Computed values

At the PBEsol level, Sc$_2$AuGa$_3$ (P3m1) shows a volume of 17.8 Å³/atom.
According to MACE-MPA-0 (machine-learned potential), Hg2GeSiAs4 (I-4) has a volume of 25.7 Å³/atom.